[LDA] pentacopper silicide [R32]: density of states within about 0.2 eV of the Fermi level = 0.274 states/eV per atom
[MACE-MPA-0 (machine-learned potential)] Li5Ag [P-62m]: shear modulus (Hill average) = 9.21 GPa, Young's modulus (Hill average) = 23.95 GPa, elastic constant C11 = 31.50 GPa, elastic constant C12 = 18.86 GPa, elastic constant C13 = 7.70 GPa, elastic constant C33 = 48.73 GPa
[PBEsol] ordered Sc2In0.5Al0.25Ga0.25 [Imm2]: calculated band gap = 0.00 eV
[HSE06] HfNi6Ga [P4/mmm]: volume = 11.8 Å³/atom
[r2SCAN] Sr2Hf3O8 [C2/m], under an applied pressure of 3 GPa: lowest optical phonon at the zone centre (negative if imaginary) = 88.30 cm⁻¹, mean electronic relative permittivity = 3.561, long-wavelength refractive index (mean over directions) = 1.887
[PBEsol] ordered Sn0.25Ge0.75S2 [P1]: mean electronic relative permittivity = 6.995, long-wavelength refractive index (mean over directions) = 2.645
[HSE06] AgZn2AlO4 [I-42m]: calculated band gap = 1.91 eV
[PBEsol] BaPdCuSi [R3m]: elastic constant C13 = 30.64 GPa, elastic constant C33 = 105.6 GPa, elastic constant C44 = 12.22 GPa, Drude plasma energy (mean over directions) = 5.059 eV, Drude plasma energy (in the basal plane) = 6.050 eV, Drude plasma energy (along c) = 1.890 eV
[HSE12] Zr6CuIn [Pm-3]: density of states within about 0.2 eV of the Fermi level = 0.614 states/eV per atom, shear modulus (Hill average) = 57.28 GPa, Young's modulus (Hill average) = 142.8 GPa, elastic constant C11 = 199.0 GPa, elastic constant C12 = 41.12 GPa, elastic constant C44 = 46.12 GPa
[HSE06] AgCuGa2O4 [P-6m2]: calculated band gap = 1.69 eV
[PET-OMat-S (machine-learned potential)] CdZnGeO4 [Imma]: shear modulus (Hill average) = 57.10 GPa, Young's modulus (Hill average) = 148.8 GPa, Poisson's ratio (Hill average) = 0.303, longitudinal speed of sound in a polycrystal = 5.755 km/s, transverse speed of sound in a polycrystal = 3.058 km/s, elastic Debye temperature = 441.8 K
[PET-OMAD-S (machine-learned potential)] ordered AlAs0.5Sb0.5 [R3m]: volume = 25.9 Å³/atom
[PBEsol] Na6B2AsP3 [R3]: hole mass (harmonic mean over directions) = 0.701 m_e, shear modulus (Hill average) = 11.34 GPa, Young's modulus (Hill average) = 29.74 GPa, Poisson's ratio (Hill average) = 0.312, longitudinal speed of sound in a polycrystal = 4.552 km/s
[r2SCAN+D3(BJ)-ATM] Ra2ZnF6 [P-3m1]: volume = 15.4 Å³/atom
[WC] Ba4Zr3O10 [I4/mmm]: calculated band gap = 3.14 eV
[rVV10] LiH4WNS4 [I-4]: lowest optical phonon at the zone centre (negative if imaginary) = -173.9 cm⁻¹
[N12] ScCuSTe [C2/m]: volume = 20.9 Å³/atom
[HISS] ThCr2Si2-type BaRh2As2 [I4/mmm]: volume = 20.8 Å³/atom
[HISS] B4N2PAs [P3m1]: elastic constant C44 = 173.6 GPa, Poisson's ratio (Hill average) = 0.177, Vickers hardness (empirical estimate) = 28.75 GPa, longitudinal speed of sound in a polycrystal = 10.92 km/s, transverse speed of sound in a polycrystal = 6.838 km/s, elastic Debye temperature = 1077 K
[PET-MAD-S 1.6 (machine-learned potential)] AgGa3As2S2 [P-4m2]: shear modulus (Hill average) = 27.30 GPa, Young's modulus (Hill average) = 71.53 GPa, elastic constant C11 = 112.1 GPa, elastic constant C12 = 25.29 GPa, elastic constant C13 = 49.58 GPa, elastic constant C33 = 91.46 GPa
[HSE06] Na2CuAs [Cmcm], uniaxial [001] strain of -1%: calculated smallest direct gap = 1.391 eV, energy relative to the unstrained cell = 0.320 meV/atom, uniaxial stress, positive in tension = -0.490 GPa
[PBEsol] ZnGaAlS2O2 [C2], (001) plane strained biaxially by -2% (remark: without LO-TO splitting): highest zone-center phonon frequency = 709 cm-1
[HSE06] KRbMg3GeP4 [P2], -1.2% uniaxial strain along [001]: calculated band gap = 1.61 eV
[LDA] Cs3RbTl2In2Te4 [Pm] (remark: doubtful): mean electron effective mass = 0.60 m_e